Calculated properties

According to r2SCAN, Ir-193 Mossbauer data on CaHf₄Ir₅ [P4/mmm] has a mean isomer shift δ with respect to metallic iridium of 1.23 mm/s. According to r2SCAN, ZrIrIn2 [Cmcm] has a ΔHf of -0.48 eV per atom. At the r2SCAN level, SrZnSi₂ [Pnma] shows a Sr-4d N(EF) per eV per Sr atom of 0.12, a Zn-3d N(EF) per eV per Zn atom of 0.005 and a Si-3p N(EF) per eV per Si atom of 0.12. According to r²SCAN+U, FeTi₃Sn₂(PO₄)₆ [P1] has a stiffness matrix element C24 of -2.8 GPa, a stiffness matrix element C25 of 1.0 GPa, a stiffness matrix element C26 of -0.5 GPa, a stiffness matrix element C34 of -0.2 GPa, a stiffness matrix element C35 of -0.8 GPa and a stiffness matrix element C36 of -0.5 GPa. According to r2SCAN, Gd2Ge2O7 [P1] has an electron band mass of 0.67 m_0. At the r2SCAN level, BaMnAsF [P4/nmm] shows an average Bader volume per Ba atom of 25.1 Å3, an average Bader volume per Mn atom of 14.6 Å3, an average Bader volume per As atom of 32.7 Å3 and an average Bader volume per F atom of 15.1 Å3. At the r2SCAN level, Sr₂Pt(OH)₈ [P2₁/c] shows a dE_g/dP of 6.3 meV/GPa, a computed bandgap volume deformation potential αV of -0.37 eV, a computed direct band gap deformation potential ∂Eg,dir/∂ln V of -0.30 eV and an incompressibility K of 59.3 GPa. At the r²SCAN+rVV10 shifted to the HSE06 gap level, C₆H₁₄Cl₃N₂NaO₈ [P-1] shows a refractive index for 589 nm light polarised parallel to the a-axis of 1.55, an index of refraction at 589 nm for light polarized 33° from the c-axis of 1.77 and a n(589 nm) at 20° from the b axis of 1.79. At the r²SCAN+rVV10 level, Rb₂AgHg₂Cl₈ [C2/m] shows a net spin moment of 0.00 Bohr magnetons per atom. According to r²SCAN+rVV10, BaZnSb2 [Pnma] has a computed bandgap of 0.00 eV. According to r²SCAN+rVV10, C₂₈H₂₂Cd₃O₂₀P₄ [P-1] has a stiffness matrix element C45 of -8.8 GPa, a stiffness matrix element C46 of -1.5 GPa and a stiffness matrix element C56 of 0.6 GPa. At the r²SCAN+U level, MgMn₆O₁₂ [Cc] shows a Bader partial charge averaged over Mg sites of 1.76 e, a Bader partial charge averaged over Mn sites of 1.96 e and a Bader partial charge averaged over O sites of -1.13 e. According to r²SCAN+rVV10 shifted to the HSE06 gap, NaScSn2F8 [P-1] has a refractive index extrapolated to infinite wavelength of 1.64, an ε∞ of 2.68, an index of refraction n for 589 nm light of 1.67, a static electronic birefringence of 0.050, a birefringence Δn at 589 nm of 0.057 and a V-number of 31. According to r2SCAN, Nb₃V₈In [P3m1] has an interband ε2 at 3 eV of 21 and an interband ε2 at 5 eV of 12. According to r2SCAN, YMgPd₄ [F-43m] has a D(EF) of 0.41 per eV per atom. According to r²SCAN + spin-orbit coupling, C₇H₁₂Li₂O₁₁S [P-1] has a spin splitting of the valence band of 0.00 meV, a valence-band spin-splitting constant of 0.00 eV Å, an energy separation of the spin-split conduction bands of 0.00 meV and a spin-splitting coefficient α for conduction electrons of 0.00 eV Å. According to r²SCAN shifted to the HSE06 gap, Li₂CuSiO₄ [I-42m] has a lowest photon energy with direct absorption coefficient α_dir ≥ 1 μm⁻¹ of 3.62 eV, a computed onset–gap separation (E_onset − E_gap) of 0.04 eV, a lowest photon energy with direct absorption coefficient α_dir ≥ 10 μm⁻¹ of 3.62 eV, a 589 nm absorption coefficient due to k-conserving transitions of 0.00 per μm and an ideal solar cell efficiency for a 0.5 μm thick absorber with direct absorption only of 0.8 %. At the r2SCAN level, Na₂SrCeF₈ [I-4m2] shows a first-neighbor distance r(Ce–F) of 2.28 angstrom, a first-neighbor distance r(Na–F) of 2.44 angstrom and a first-neighbor distance r(Sr–F) of 2.46 angstrom. At the r²SCAN+U level, MgNiF₄ [Cmmm] shows a hole mass parallel to the c-axis of 5.3 m_0, a hole eff. mass (b direction) of 19 m_0 and a hole effective mass along the a axis of 19 m_0. At the r2SCAN level, ordered Ba₀.₂₅Sr₀.₇₅Ag [Pm] (remark: metallic, and in good metals electrons carry most of the heat) shows a B/G of 2.05, a longitudinal sound velocity vL of 2.99 km s⁻¹, a shear wave velocity of 1.63 km s⁻¹, an average sound velocity of 1.82 km s⁻¹, a ΘD of 169 K and a minimum lattice thermal conductivity κ_min of 0.34 W/m·K. At the r2SCAN level, ordered Hf₂.₅Ti₀.₅In₂ [P4/mmm] shows an unscreened Drude plasma energy of 4.02 eV, a smallest principal value of unscreened ħω_p of 1.85 eV, a first (lowest) plasmon energy of 14.34 eV, a solar absorptance of an opaque sample of 45 %, a T_vis of a 10 nm film of 25 % and a spectral width of the indefinite-permittivity range of 0.00 eV. At the r2SCAN level, SrAu₁₁Ga [C2/m] shows a number of electrons in occupied 5d states per Au atom of 9.8, an occupied Au 5d band center relative to the Fermi level of -4.44 eV, a number of electrons in occupied 4s states per Ga atom of 1.4, an occupied Ga 4s band center relative to the Fermi level of -7.17 eV, a number of electrons in occupied 4p states per Ga atom of 2.6 and an occupied Ga 4p band center relative to the Fermi level of -4.22 eV. At the r²SCAN shifted to the HSE06 gap + spin-orbit coupling level, PbIn2Br6 [R3] shows a refractive index extrapolated to infinite wavelength of 2.17, an ε∞ of 4.70, an index of refraction n for 589 nm light of 2.28, a static electronic birefringence of 0.025, a birefringence Δn at 589 nm of 0.033 and a V-number of 12. According to r²SCAN+rVV10 shifted to the HSE06 gap, CsPbHoCl₆ [P312] has a refractive index extrapolated to infinite wavelength of 1.72, an ε∞ of 2.95, an index of refraction n for 589 nm light of 1.75, a static electronic birefringence of 0.036, a birefringence Δn at 589 nm of 0.041 and a V-number of 29.